AM05 run on VS2 (Pnnm) (remark: doubtful: it includes the strain energy of another functional's geometry) finished: ΔE relative to P42/mnm = -44.52 meV/atom
DFT (LDA) run on ZnO (F-43m) (remark: doubtful: it includes the strain energy of another functional's geometry) finished: ΔE relative to P42/mnm = -30.76 meV/atom
DFT (r2SCAN) run on BeO (F-43m) (remark: doubtful: it includes the strain energy of another functional's geometry) finished: ΔE relative to P42/mnm = -8.98 meV/atom